First-principles data

compound, space group, method, ε(0)
LaNaO7Ta2, I-4m2, DFT-r2SCAN, 35